Simulation summary

DFT-PBE gives Fe3PdN [#221] an average DOS within approximately ±0.2 eV of the Fermi level of 0.841 states/eV per atom, a spin polarization near the Fermi level of -68.69 % and a maximum local spin moment of 2.613 Bohr magnetons.
DFT-r2SCAN predicts that HfTa4C5 [R-3m] has an average DOS within approximately ±0.2 eV of the Fermi level of 0.258 states/eV per atom.
rVV10 gives a two-dimensional (2D) nanosheet of PbGeSe2Te an average DOS within approximately ±0.2 eV of the Fermi level of 0.783 states/eV per atom.
GFN1-xTB (tight binding) predicts that Ge3PbC4 [#156] (remark: doubtful: it relaxed to a cell whose proportions differ from the given one's by over 8%) has an average DOS within approximately ±0.2 eV of the Fermi level of 0.512 states/eV per atom.
DFT-r2SCAN gives CuAl7 [#12] ((001) in-plane biaxial strain of -2.4%) an average DOS within approximately ±0.2 eV of the Fermi level of 0.342 states/eV per atom, an elastic strain energy of 10.65 meV/atom and a mean in-plane normal stress in the tension-positive convention of -4.427 GPa.
DFT-r2SCAN gives CoNi3B2 [Fmm2] an average DOS within approximately ±0.2 eV of the Fermi level of 0.579 states/eV per atom, a spin polarization near the Fermi level of -16.38 % and a maximum local spin moment of 1.342 Bohr magnetons.
DFT-r2SCAN predicts that BaMgBiCl [#129] has an average DOS within approximately ±0.2 eV of the Fermi level of 0.221 states/eV per atom.
DFT-PBEsol predicts that L12 PtNi3 has an average DOS within approximately ±0.2 eV of the Fermi level of 1.580 states/eV per atom, a spin polarization near the Fermi level of -67.75 % and a maximum local spin moment of 0.752 Bohr magnetons.
DFT-r2SCAN predicts that TiNiSi2 [#123] has an average DOS within approximately ±0.2 eV of the Fermi level of 0.437 states/eV per atom and an average Fermi velocity of 4.562 10⁵ m/s.
rSCAN predicts that anti-ThCr2Si2-type Er2BiO2 (4 GPa) (remark: doubtful) has an average DOS within approximately ±0.2 eV of the Fermi level of 1.976 states/eV per atom.
rSCAN gives PtPd2Cd [#12] an average DOS within approximately ±0.2 eV of the Fermi level of 0.785 states/eV per atom and an average Fermi velocity of 3.532 10⁵ m/s.
DFT-PBEsol gives Si4GeC2Sn [#6] ((100) in-plane biaxial strain of +1.5%) an average DOS within approximately ±0.2 eV of the Fermi level of 0.260 states/eV per atom.